{"formula": "MgCd4Se3Te2", "sg": "R3m", "xc": "SCAN", "hole eff. mass (directional harmonic avg.) [mₑ]": 0.279}
{"formula": "YSeH", "sg": "No. 187", "case": "+1.5% biaxial strain in the (0001) plane", "xc": "revPBE", "hole eff. mass (directional harmonic avg.) [mₑ]": 0.223, "ΔE vs. the undeformed cell [meV atom⁻¹]": 3.961, "mean in-plane stress σ_∥ (positive = tensile) [GPa]": 2.772}
{"formula": "Mg4ZnO5", "sg": "I4/m", "xc": "revTPSS", "remark": "doubtful", "hole eff. mass (directional harmonic avg.) [mₑ]": 2.362}
{"formula": "La2Lu2N3F3", "sg": "No. 6", "case": "+1% biaxial strain in the (001) plane", "xc": "DFT-PBEsol", "hole eff. mass (directional harmonic avg.) [mₑ]": 1.173, "ΔE vs. the undeformed cell [meV atom⁻¹]": 1.383, "mean in-plane stress σ_∥ (positive = tensile) [GPa]": 1.631}
{"formula": "Sr3Ti2ZrO9", "sg": "No. 123", "xc": "revPBE+U", "hole eff. mass (directional harmonic avg.) [mₑ]": 1.512}
{"formula": "Cd2ZnSe3", "sg": "No. 44", "xc": "DFT-PBE", "hole eff. mass (directional harmonic avg.) [mₑ]": 0.168}
{"formula": "Pb5S3Te2", "sg": "I-4m2", "xc": "DFT (LDA)", "hole eff. mass (directional harmonic avg.) [mₑ]": 0.548}
{"formula": "HfTi3O8", "sg": "No. 21", "case": "-1% biaxial strain in the (001) plane", "xc": "DFT-PBEsol", "remark": "doubtful", "hole eff. mass (directional harmonic avg.) [mₑ]": 2.357}
{"formula": "Zn3Al2S6", "sg": "No. 146", "xc": "DFT-r2SCAN", "hole eff. mass (directional harmonic avg.) [mₑ]": 1.242}
{"formula": "rock-salt AgCl", "sg": "Fm-3m", "case": "+0.75% uniaxial strain along [110]", "xc": "GFN1-xTB (tight binding)", "remark": "doubtful", "hole eff. mass (directional harmonic avg.) [mₑ]": 0.938}
{"formula": "Ga4PAs3", "sg": "No. 121", "xc": "DFT-PBE", "hole eff. mass (directional harmonic avg.) [mₑ]": 0.079}
{"formula": "KLaSn2O6", "sg": "No. 123", "case": "+2% biaxial strain in the (110) plane", "xc": "r2SCAN+rVV10", "hole eff. mass (directional harmonic avg.) [mₑ]": 1.916, "ΔE vs. the undeformed cell [meV atom⁻¹]": 10.60, "mean in-plane stress σ_∥ (positive = tensile) [GPa]": 6.217}
{"formula": "Sr2PbSnO6", "sg": "No. 87", "xc": "DFT-r2SCAN", "remark": "doubtful", "hole eff. mass (directional harmonic avg.) [mₑ]": 2.349}
{"formula": "Ga2Al3P3As2", "sg": "No. 8", "case": "-4.5% biaxial strain in the (100) plane", "xc": "DFT-PBE", "remark": "doubtful", "hole eff. mass (directional harmonic avg.) [mₑ]": 0.250}
{"formula": "Li2GaAlO4", "sg": "No. 12", "xc": "PBE+D3", "hole eff. mass (directional harmonic avg.) [mₑ]": 1.148}
{"formula": "Pb4GeSe3Te2", "sg": "Cm", "xc": "DFT-PBE", "hole eff. mass (directional harmonic avg.) [mₑ]": 0.211, "polycrystalline shear modulus in the Voigt-Reuss-Hill approximation [GPa]": 10.54, "VRH Young's modulus [GPa]": 28.44, "Hill-averaged Poisson ratio": 0.349, "v_L (polycrystal) [km/s]": 2.478}
{"formula": "AgGaSeTe", "sg": "No. 9", "case": "+1.2% biaxial strain in the (001) plane", "xc": "PW91", "remark": "doubtful: the gap is so narrow that the bands may be inverted", "hole eff. mass (directional harmonic avg.) [mₑ]": 0.085}
{"formula": "Pb2HfTiO6", "sg": "Pmm2", "xc": "DFT-PBEsol", "remark": "doubtful", "hole eff. mass (directional harmonic avg.) [mₑ]": 0.501}
{"formula": "In3AlGa2N6", "sg": "No. 157", "case": "+3% uniaxial strain along [0001]", "xc": "DFT-PBE", "hole eff. mass (directional harmonic avg.) [mₑ]": 0.218}
{"formula": "SiSn", "sg": "No. 156", "case": "-1.5% biaxial strain in the (0001) plane", "xc": "DFT-PBE", "remark": "doubtful: the gap is so narrow that the bands may be inverted", "hole eff. mass (directional harmonic avg.) [mₑ]": 0.086}
{"formula": "SiC", "sg": "P63/mmc", "case": "on the lattice of GeC", "xc": "DFT-r2SCAN", "remark": "doubtful", "hole eff. mass (directional harmonic avg.) [mₑ]": 0.501, "experiment": "unstrained SiC (phase not stated): hole mass = 1 m_e (mean value)"}
{"formula": "Cs2AgGaCl6", "sg": "No. 164", "case": "+2.4% uniaxial strain along [0001], other dimensions held", "xc": "DFT-PBE", "remark": "doubtful", "hole eff. mass (directional harmonic avg.) [mₑ]": 4.517}
{"formula": "β-TaNO", "sg": "P21/c", "xc": "GLLB-SC", "remark": "doubtful", "hole eff. mass (directional harmonic avg.) [mₑ]": 1.266}
{"formula": "Cd5Zn3Te8", "sg": "No. 8", "xc": "DFT-PBE", "hole eff. mass (directional harmonic avg.) [mₑ]": 0.164}
{"formula": "AlInGa4P4As2", "sg": "No. 8", "case": "+2% biaxial strain in the (100) plane, other dimensions held", "xc": "DFT-r2SCAN", "hole eff. mass (directional harmonic avg.) [mₑ]": 0.213}
{"formula": "LiInSe2", "sg": "No. 166", "xc": "revTPSS", "remark": "doubtful", "hole eff. mass (directional harmonic avg.) [mₑ]": 0.552}
{"formula": "Zr3PtS8", "sg": "No. 166", "xc": "DFT-r2SCAN", "hole eff. mass (directional harmonic avg.) [mₑ]": 0.694}
{"formula": "Ga3Al4P2As5", "sg": "No. 8", "case": "-3% biaxial strain in the (010) plane", "xc": "DFT-PBEsol", "hole eff. mass (directional harmonic avg.) [mₑ]": 0.233, "ΔE vs. the undeformed cell [meV atom⁻¹]": 20.18, "mean in-plane stress σ_∥ (positive = tensile) [GPa]": -4.892}
{"formula": "Na3TaNb2O9", "sg": "No. 8", "xc": "DFT-PBEsol", "remark": "doubtful", "hole eff. mass (directional harmonic avg.) [mₑ]": 1.624}
{"formula": "MgHgZn2S4", "sg": "No. 156", "xc": "DFT-PBEsol", "hole eff. mass (directional harmonic avg.) [mₑ]": 0.422}
{"formula": "SnHfSSe3", "sg": "No. 156", "xc": "PBE+D3(BJ)", "hole eff. mass (directional harmonic avg.) [mₑ]": 0.544}
{"formula": "Li6S2HI", "sg": "No. 5", "case": "+3% biaxial strain in the (001) plane, other dimensions held", "xc": "DFT-PBEsol", "hole eff. mass (directional harmonic avg.) [mₑ]": 1.159, "mean in-plane stress σ_∥ (positive = tensile) [GPa]": 1.844}